Compound & Space group & System & Functional & Result \\
\hline
MgTiPdIn & P4mm, No. 99 & substitutional Cd impurity at the In site (CdIn), 1/8 substitution & DFT-PBEsol & substitution energy 0.12 eV \\
ordered Cd0.75Zn0.25Se & P-43m, No. 215 & - & DD-RSH-CAM & theoretical widest gap near the Fermi level 1.788 eV; theoretical gap between filled and empty levels 1.788 eV \\
KB2PO6 & P-1, No. 2 & - & DFT-PBEsol & volume 10.7 Å³ per atom \\
Sr2RhGa6 & - & (10-10) film, about 10 Å thick (on the ordered crystal's own axes), with Sn for the outermost Ga & DFT-PBEsol & mean distance to the nearest neighbour 2.701 Å; height between the outermost atoms 9.097 Å; distance from a replaced site to the nearest atom of the rest of the film 2.756 Å \\